DFT results

Q: What does PBE+D3(BJ) give for a sheet of VOCl (space group Pmmn) (1 layer)?
A: The density of states within about 0.2 eV of the Fermi energy is 0.758 states/eV per atom, the spin polarisation in the vicinity of the Fermi level is 100 % and the largest local spin magnetic moment μ_spin is 1.879 μ_B.

Q: What does PBE give for the (001) facet of Ti₂CN (space group Pmmn, No. 59) (t_film = 12.0 Å)?
A: The density of states within about 0.2 eV of the Fermi energy is 0.306 states/eV per atom.

Q: What does LDA give for the (101) facet of CoNiSi₄ (space group P4/mmm, No. 123) (t_film = 12.4 Å)?
A: The density of states within about 0.2 eV of the Fermi energy is 0.270 states/eV per atom.

Task: estimate the LDA result for MoAs (space group P6₃/mmc, No. 194).
Answer: density of states within about 0.2 eV of the Fermi energy 0.486 states/eV per atom

Q: What does r2SCAN give for a (110)-oriented slab of Cu (thickness: approx. 9 Å)?
A: The density of states within about 0.2 eV of the Fermi energy is 0.273 states/eV per atom.

Task: estimate the PBE result for the (110) facet of SrAg₂ (space group Imma, No. 74) (t_film = 10.1 Å).
Answer: density of states within about 0.2 eV of the Fermi energy 0.448 states/eV per atom

Task: estimate the optB88-vdW result for an isolated sheet of TaTe₂ (space group P6₃/mmc, No. 194) (1 ML).
Answer: density of states within about 0.2 eV of the Fermi energy 0.692 states/eV per atom

Q: What does PBE give for HfMoP (space group P6̄2m, No. 189) (remark: doubtful)?
A: The density of states within about 0.2 eV of the Fermi energy is 0.363 states/eV per atom.

Task: estimate the optB88-vdW result for the (110) surface of MnFeNi2 (space group Pmmm) (6.3 Å film).
Answer: density of states within about 0.2 eV of the Fermi energy 0.899 states/eV per atom, spin polarisation in the vicinity of the Fermi level -64.32 % and largest local spin magnetic moment μ_spin 3.876 μ_B

Q: What does WC give for the (001) facet of rock-salt AlAs (space group Fm3̄m, No. 225) (t_film = 15.9 Å)?
A: The density of states within about 0.2 eV of the Fermi energy is 0.458 states/eV per atom.

Task: estimate the optB86b-vdW result for the (001) facet of FeS (space group Pnma, No. 62) (t_film = 8.4 Å) (remark: doubtful).
Answer: density of states within about 0.2 eV of the Fermi energy 1.021 states/eV per atom

Q: What does PBE give for the (001) surface of W2Mo (space group I4/mmm) (18.9 Å film)?
A: The density of states within about 0.2 eV of the Fermi energy is 0.812 states/eV per atom.

Q: What does r²SCAN+rVV10 give for a sheet of Sc5Cl8 (space group C2/m) (2 layers)?
A: The density of states within about 0.2 eV of the Fermi energy is 0.410 states/eV per atom.

Task: estimate the PBE+D3 result for CdGeI₆ (space group P312, No. 149) (remark: doubtful).
Answer: density of states within about 0.2 eV of the Fermi energy 0.446 states/eV per atom

Task: estimate the PBEsol result for the (0001) surface of Fe3Sn (space group P63/mmc) (8.5 Å film) (remark: doubtful).
Answer: density of states within about 0.2 eV of the Fermi energy 0.839 states/eV per atom

Q: What does PBE give for TiRuO₄ (space group Cmmm, No. 65)?
A: The density of states within about 0.2 eV of the Fermi energy is 0.552 states/eV per atom, the spin polarisation in the vicinity of the Fermi level is -38.59 % and the largest local spin magnetic moment μ_spin is 0.769 μ_B.

Task: estimate the PBEsol result for the (0001) facet of Ag (space group R3̄m, No. 166) (t_film = 21.8 Å).
Answer: density of states within about 0.2 eV of the Fermi energy 0.307 states/eV per atom

Task: estimate the PBE result for ordered PtGe₀.₅Si₀.₅ (space group Pmma, No. 51).
Answer: density of states within about 0.2 eV of the Fermi energy 0.184 states/eV per atom, Hill shear modulus 65.15 GPa and VRH-averaged elastic modulus E 172.1 GPa

Q: What does r2SCAN give for YAuSn (space group P6₃mc, No. 186)?
A: The density of states within about 0.2 eV of the Fermi energy is 0.116 states/eV per atom.

Q: What does r2SCAN give for the (010) facet of TiGeSi (space group C2/c, No. 15) (t_film = 8.3 Å)?
A: The density of states within about 0.2 eV of the Fermi energy is 0.491 states/eV per atom.

Task: estimate the PBEsol result for the (111) facet of face-centered cubic Ru (t_film = 13.0 Å).
Answer: density of states within about 0.2 eV of the Fermi energy 1.260 states/eV per atom

Q: What does PBEsol give for WMoN (space group I4̄m2, No. 119)?
A: The density of states within about 0.2 eV of the Fermi energy is 0.656 states/eV per atom.

Task: estimate the PBE result for the (010) surface of TiIrO4 (space group P21/c) (9.7 Å film).
Answer: density of states within about 0.2 eV of the Fermi energy 0.372 states/eV per atom

Task: estimate the optB88-vdW result for an isolated sheet of TaSe₂ (space group P6₃/mmc, No. 194) (4-layer-thick film).
Answer: density of states within about 0.2 eV of the Fermi energy 0.823 states/eV per atom

Task: estimate the PBEsol result for the (11-20) surface of WPb2 (space group P6222) (10.2 Å film).
Answer: density of states within about 0.2 eV of the Fermi energy 0.749 states/eV per atom

Task: estimate the PBEsol result for NaAlGe (space group P4/nmm, No. 129).
Answer: density of states within about 0.2 eV of the Fermi energy 0.146 states/eV per atom

Q: What does r²SCAN+rVV10 give for ordered CuSe₀.₅Te₀.₅ (space group Pmm2, No. 25)?
A: The density of states within about 0.2 eV of the Fermi energy is 0.420 states/eV per atom and the ⟨v_F⟩ is 5.541 10⁵ m/s.

Task: estimate the PBE result for the (100) surface of AgCuNiSn (space group Pmn21) (8.9 Å film).
Answer: density of states within about 0.2 eV of the Fermi energy 0.491 states/eV per atom

Q: What does rVV10 give for the (001) facet of WGe₂ (space group I4/mmm, No. 139) (t_film = 8.3 Å)?
A: The density of states within about 0.2 eV of the Fermi energy is 0.651 states/eV per atom.

Task: estimate the LDA result for an isolated sheet of HfSnSe₂Te₂ (space group Pm, No. 6) (2-layer-thick film).
Answer: density of states within about 0.2 eV of the Fermi energy 0.216 states/eV per atom

Task: estimate the LDA result for FeTi₂S₄ (space group C2/m, No. 12).
Answer: density of states within about 0.2 eV of the Fermi energy 0.525 states/eV per atom

Task: estimate the LDA result for PdNiSi₂ (space group P2₁/m, No. 11) (remark: doubtful: the k-mesh, or the interpolation on it, may be too coarse).
Answer: density of states within about 0.2 eV of the Fermi energy 0.307 states/eV per atom